[HSE] amorphous InGa3Zn2O8 with an amorphous Al2O3 overlayer, Al atom (bonded to 5 O at 1.80 to 1.99 Å; 3.2 Å from the defect's centre; 0.1 Å into the amorphous InGa3Zn2O8 from the interface) at an O vacancy with added S (charge +2; 1.4 Å into the amorphous InGa3Zn2O8 from the interface) in a stack (remark: one small model of the interface; includes a wider rearrangement of the stack; an unsure alignment; atoms move off their sites): IAO-derived net atomic charge q(Al) in the ground state = 1.24 e
[HSE] Al0.25Ga0.75N(0001)–Al2O3 interface structure, Al atom (bonded to 5 O at 1.80 to 2.08 Å; 1.9 Å from the defect's centre; 2.9 Å into the amorphous Al2O3 from the interface at the Ga face (0001) of Al0.25Ga0.75N) at an O vacancy (charge 0; 3.0 Å into the amorphous Al2O3 from the interface at the Ga face (0001) of Al0.25Ga0.75N) in a stack (remark: one small model of the interface; the glass has partly ordered): IAO-derived net atomic charge q(Al) in the ground state = 1.01 e